DFT results

KNbO3/KNb0.5Sb0.5O3, (001) orientation, at the in-plane lattice constant of NaNbO3
functional: a dielectric-dependent hybrid+SOC
remark: this method failed a lab check: barrier for electrons
CBO (KNb0.5Sb0.5O3 relative to KNbO3): 1.512 eV

β-Al0.25Ga1.75O3/β-AlGaO3 on β-Ga2O3(001)
functional: a dielectric-dependent hybrid+SOC
CBO (β-AlGaO3 relative to β-Al0.25Ga1.75O3): 0.720 eV
calculated band gap E_g of β-Al0.25Ga1.75O3: 5.231 eV
calculated band gap E_g of β-AlGaO3: 6.044 eV

CdTe/HgZnTe (Hg fraction 0.6875), (001) orientation, at the in-plane lattice constant of CdTe
functional: HSE06+SOC
CBO (Hg0.6875Zn0.3125Te relative to CdTe): -0.696 eV
VBO (CdTe relative to Hg0.6875Zn0.3125Te): -0.394 eV
calculated band gap E_g of CdTe: 1.266 eV
calculated band gap E_g of Hg0.6875Zn0.3125Te: 0.176 eV

InGaAs (In fraction 0.5)/InAlAs (In fraction 0.125), (001) orientation, at the in-plane lattice constant of In0.25Ga0.75As
functional: HSE06+SOC
CBO (In0.125Al0.875As relative to In0.5Ga0.5As): 0.626 eV
VBO (In0.5Ga0.5As relative to In0.125Al0.875As): 0.527 eV
calculated band gap E_g of In0.5Ga0.5As: 0.731 eV
calculated band gap E_g of In0.125Al0.875As: 1.884 eV

AlGaN (Al fraction 0.6875)/InAlN (In fraction 0.1875), (10−10) orientation, at the in-plane lattice constant of Al0.6875Ga0.3125N
functional: HSE06+SOC
CBO (In0.1875Al0.8125N relative to Al0.6875Ga0.3125N): -0.614 eV
calculated band gap E_g of Al0.6875Ga0.3125N: 4.769 eV
calculated band gap E_g of In0.1875Al0.8125N: 3.737 eV

InAs/AlSb, (110) orientation, at the in-plane lattice constant of InAs
functional: HSE06+SOC
CBO (AlSb relative to InAs): 1.339 eV
VBO (InAs relative to AlSb): -0.277 eV
calculated band gap E_g of InAs: 0.300 eV
calculated band gap E_g of AlSb: 1.362 eV
measured: the interface of AlSb with InAs: conduction band offset 1.35 eV (in size), valence band offset 0.18 eV (in size, film, strained InAs grown on AlSb, X-ray photoemission spectroscopy)

GaAs0.1875Sb0.8125/GaAs0.375Sb0.625 on InP(001)
functional: HSE06+SOC
CBO (GaAs0.375Sb0.625 relative to GaAs0.1875Sb0.8125): -0.146 eV
VBO (GaAs0.1875Sb0.8125 relative to GaAs0.375Sb0.625): 0.164 eV
calculated band gap E_g of GaAs0.1875Sb0.8125: 0.630 eV
calculated band gap E_g of GaAs0.375Sb0.625: 0.648 eV

CaHfO3/KTa0.75Nb0.25O3, (001) orientation, at the in-plane lattice constant of SrTiO3
functional: a dielectric-dependent hybrid+SOC
remark: this method failed a lab check: barrier for electrons
CBO (KTa0.75Nb0.25O3 relative to CaHfO3): -3.114 eV

SrTiO3/AgTaO3, (001) orientation, at the in-plane lattice constant of AgTaO3
functional: a dielectric-dependent hybrid+SOC
remark: this method failed a lab check: barrier for electrons
CBO (AgTaO3 relative to SrTiO3): 0.158 eV

InAlAs (In fraction 0.625)/InAsP (P fraction 0.9375), (001) orientation, at the in-plane lattice constant of InP
functional: HSE06+SOC
CBO (InAs0.0625P0.9375 relative to In0.625Al0.375As): -0.081 eV
VBO (In0.625Al0.375As relative to InAs0.0625P0.9375): 0.242 eV
calculated band gap E_g of In0.625Al0.375As: 1.149 eV
calculated band gap E_g of InAs0.0625P0.9375: 1.309 eV

GaAs0.1875Sb0.8125/GaAs0.6875Sb0.3125 on InP(001)
functional: HSE06+SOC
CBO (GaAs0.6875Sb0.3125 relative to GaAs0.1875Sb0.8125): -0.339 eV
VBO (GaAs0.1875Sb0.8125 relative to GaAs0.6875Sb0.3125): 0.337 eV
calculated band gap E_g of GaAs0.1875Sb0.8125: 0.630 eV
calculated band gap E_g of GaAs0.6875Sb0.3125: 0.628 eV

ZnO/MgZnO (Mg fraction 0.3125), (0001) orientation, at the in-plane lattice constant of ZnO
functional: HSE06+SOC
CBO (Mg0.3125Zn0.6875O relative to ZnO): 0.395 eV
calculated band gap E_g of ZnO: 2.472 eV
calculated band gap E_g of Mg0.3125Zn0.6875O: 3.149 eV

Al0.6875Ga0.3125As0.75P0.25/In0.1875Ga0.8125As0.6875P0.3125, (001) orientation, at the in-plane lattice constant of GaAs
functional: HSE06+SOC
CBO (In0.1875Ga0.8125As0.6875P0.3125 relative to Al0.6875Ga0.3125As0.75P0.25): -0.151 eV
VBO (Al0.6875Ga0.3125As0.75P0.25 relative to In0.1875Ga0.8125As0.6875P0.3125): -0.375 eV
calculated band gap E_g of Al0.6875Ga0.3125As0.75P0.25: 1.913 eV
calculated band gap E_g of In0.1875Ga0.8125As0.6875P0.3125: 1.386 eV

AlGaAs (Al fraction 0.5625)/AlAs, (001) orientation, at the in-plane lattice constant of In0.5Al0.5P
functional: HSE06+SOC
CBO (AlAs relative to Al0.5625Ga0.4375As): -0.219 eV
VBO (Al0.5625Ga0.4375As relative to AlAs): 0.265 eV
calculated band gap E_g of Al0.5625Ga0.4375As: 1.933 eV
calculated band gap E_g of AlAs: 1.979 eV

In0.4375Al0.1875Ga0.375As0.5Sb0.5/In0.9375Al0.0625As0.6875Sb0.3125, (001) orientation, at the in-plane lattice constant of InAs0.6875Sb0.3125
functional: HSE06+SOC
CBO (In0.9375Al0.0625As0.6875Sb0.3125 relative to In0.4375Al0.1875Ga0.375As0.5Sb0.5): -0.358 eV
VBO (In0.4375Al0.1875Ga0.375As0.5Sb0.5 relative to In0.9375Al0.0625As0.6875Sb0.3125): 0.078 eV
calculated band gap E_g of In0.4375Al0.1875Ga0.375As0.5Sb0.5: 0.347 eV
calculated band gap E_g of In0.9375Al0.0625As0.6875Sb0.3125: 0.066 eV

Ge/GaAs0.625P0.375 on Ge(110)
functional: HSE06+SOC
remark: this method failed a lab check: barrier for electrons
CBO (GaAs0.625P0.375 relative to Ge): 0.135 eV

CdS0.625Te0.375/Zn0.0625Mg0.9375Se0.5Te0.5 on GaSb(110)
functional: HSE06+SOC
CBO (Zn0.0625Mg0.9375Se0.5Te0.5 relative to CdS0.625Te0.375): 1.215 eV
VBO (CdS0.625Te0.375 relative to Zn0.0625Mg0.9375Se0.5Te0.5): 0.356 eV
calculated band gap E_g of CdS0.625Te0.375: 1.285 eV
calculated band gap E_g of Zn0.0625Mg0.9375Se0.5Te0.5: 2.857 eV

InP/In0.75Ga0.25As0.1875P0.8125, (110) orientation, at the in-plane lattice constant of InP
functional: HSE06+SOC
CBO (In0.75Ga0.25As0.1875P0.8125 relative to InP): -0.089 eV
VBO (InP relative to In0.75Ga0.25As0.1875P0.8125): -0.143 eV
calculated band gap E_g of InP: 1.384 eV
calculated band gap E_g of In0.75Ga0.25As0.1875P0.8125: 1.152 eV

AlGaN (Al fraction 0.375)/AlGaN (Al fraction 0.25), (0001) orientation, at the in-plane lattice constant of Al0.875Ga0.125N
functional: HSE06+SOC
CBO (Al0.25Ga0.75N relative to Al0.375Ga0.625N): -0.158 eV
calculated band gap E_g of Al0.375Ga0.625N: 4.119 eV
calculated band gap E_g of Al0.25Ga0.75N: 3.846 eV

SrGeO3/LaAl0.25Ga0.75O3 on SrGeO3(001)
functional: a dielectric-dependent hybrid+SOC
remark: this method failed a lab check: barrier for electrons
CBO (LaAl0.25Ga0.75O3 relative to SrGeO3): 3.071 eV

β-(In0.125Ga0.875)2O3/β-Al0.5In0.25Ga1.25O3, (010) orientation, at the in-plane lattice constant of β-(In0.125Ga0.875)2O3
functional: a dielectric-dependent hybrid+SOC
CBO (β-Al0.5In0.25Ga1.25O3 relative to β-(In0.125Ga0.875)2O3): 0.427 eV
calculated band gap E_g of β-(In0.125Ga0.875)2O3: 4.747 eV
calculated band gap E_g of β-Al0.5In0.25Ga1.25O3: 5.067 eV

SiGe (Ge fraction 0.875)/AlAs, (110) orientation, at the in-plane lattice constant of Ge
functional: HSE06+SOC
remark: this method failed a lab check: barrier for electrons
CBO (AlAs relative to Si0.125Ge0.875): 0.018 eV

NaSbO3/YAl0.75Ga0.25O3, (001) orientation, at the in-plane lattice constant of NaSbO3
functional: a dielectric-dependent hybrid+SOC
remark: this method failed a lab check: barrier for electrons
CBO (YAl0.75Ga0.25O3 relative to NaSbO3): 4.532 eV

GaSb/InPSb (Sb fraction 0.25), (001) orientation, at the in-plane lattice constant of GaSb
functional: HSE06+SOC
CBO (InP0.75Sb0.25 relative to GaSb): -0.474 eV
VBO (GaSb relative to InP0.75Sb0.25): 0.506 eV
calculated band gap E_g of GaSb: 0.589 eV
calculated band gap E_g of InP0.75Sb0.25: 0.622 eV

β-Ga2O3/β-(Al0.375Ga0.625)2O3, (010) orientation, at the in-plane lattice constant of β-Al0.75In0.25GaO3
functional: a dielectric-dependent hybrid+SOC
CBO (β-(Al0.375Ga0.625)2O3 relative to β-Ga2O3): 0.753 eV
calculated band gap E_g of β-Ga2O3: 5.050 eV
calculated band gap E_g of β-(Al0.375Ga0.625)2O3: 5.786 eV

InAlP (In fraction 0.9375)/InGaAs (In fraction 0.5625), (110) orientation, at the in-plane lattice constant of InP
functional: HSE06+SOC
CBO (In0.5625Ga0.4375As relative to In0.9375Al0.0625P): -0.379 eV
VBO (In0.9375Al0.0625P relative to In0.5625Ga0.4375As): -0.481 eV
calculated band gap E_g of In0.9375Al0.0625P: 1.468 eV
calculated band gap E_g of In0.5625Ga0.4375As: 0.608 eV

Al0.875Ga0.125As0.0625P0.9375/GaP, (001) orientation, at the in-plane lattice constant of GaP
functional: HSE06+SOC
CBO (GaP relative to Al0.875Ga0.125As0.0625P0.9375): 0.534 eV
VBO (Al0.875Ga0.125As0.0625P0.9375 relative to GaP): -0.458 eV
calculated band gap E_g of Al0.875Ga0.125As0.0625P0.9375: 2.142 eV
calculated band gap E_g of GaP: 2.218 eV

In0.1875Ga0.8125As0.125Sb0.875/GaSb on GaSb(110)
functional: HSE06+SOC
CBO (GaSb relative to In0.1875Ga0.8125As0.125Sb0.875): 0.213 eV
VBO (In0.1875Ga0.8125As0.125Sb0.875 relative to GaSb): -0.008 eV
calculated band gap E_g of In0.1875Ga0.8125As0.125Sb0.875: 0.388 eV
calculated band gap E_g of GaSb: 0.593 eV

AlGaSb (Al fraction 0.4375)/GaAsSb (Sb fraction 0.8125), (001) orientation, at the in-plane lattice constant of InAs
functional: HSE06+SOC
CBO (GaAs0.1875Sb0.8125 relative to Al0.4375Ga0.5625Sb): -0.566 eV
VBO (Al0.4375Ga0.5625Sb relative to GaAs0.1875Sb0.8125): -0.126 eV
calculated band gap E_g of Al0.4375Ga0.5625Sb: 1.113 eV
calculated band gap E_g of GaAs0.1875Sb0.8125: 0.422 eV

AlAsP (P fraction 0.25)/InAlP (In fraction 0.375), (001) orientation, at the in-plane lattice constant of GaAs
functional: HSE06+SOC
CBO (In0.375Al0.625P relative to AlAs0.75P0.25): 0.032 eV
VBO (AlAs0.75P0.25 relative to In0.375Al0.625P): 0.168 eV
calculated band gap E_g of AlAs0.75P0.25: 1.941 eV
calculated band gap E_g of In0.375Al0.625P: 2.141 eV

Mg0.0625Zn0.9375O/Mg0.3125Zn0.6875O on GaN(0001)
functional: HSE06+SOC
CBO (Mg0.3125Zn0.6875O relative to Mg0.0625Zn0.9375O): 0.337 eV
calculated band gap E_g of Mg0.0625Zn0.9375O: 2.592 eV
calculated band gap E_g of Mg0.3125Zn0.6875O: 3.141 eV

InGaP (In fraction 0.1875)/AlGaAs (Al fraction 0.75), (001) orientation, at the in-plane lattice constant of Al0.4375Ga0.5625As
functional: HSE06+SOC
CBO (Al0.75Ga0.25As relative to In0.1875Ga0.8125P): 0.066 eV
VBO (In0.1875Ga0.8125P relative to Al0.75Ga0.25As): 0.073 eV
calculated band gap E_g of In0.1875Ga0.8125P: 1.831 eV
calculated band gap E_g of Al0.75Ga0.25As: 1.970 eV